Crystal; System; Method; Remark; Reverse barrier referenced to the products adsorbed separately [eV]; Transition-state energy relative to the gas-phase reactant [eV]; ΔΔE_TS (covered − clean, each vs. gas phase) [eV]
reaction C2H2* → 2 CH* on Si-terminated tetragonal MoSi2(112) precovered with 7.3 Si per nm²; surface cell area 1.24 nm²; RPBE//rev-vdW-DF2; "the barrier may be too high, as the path starts above the reactants' lowest state; the surface itself rearranges; counts from the reactant's rearranged layer; the top may be too high, as its layer is in a higher form than the reactant's; the search may have missed a lower arrangement of the layer"; 1.52; 0.06; 0.57